Computed values

With SevenNet-l3i5 (machine-learned potential), we obtain for C(N) (next to 4 Ge) in ordered Sn0.5Ge2.5N4 [R-3m] (1 in 16) a substitutional energy of 1.85 eV.
With r2SCAN, we obtain for Bi(Se) in CdK2O6Se2 [R-3m] (1 in 8) a substitutional energy of 2.22 eV.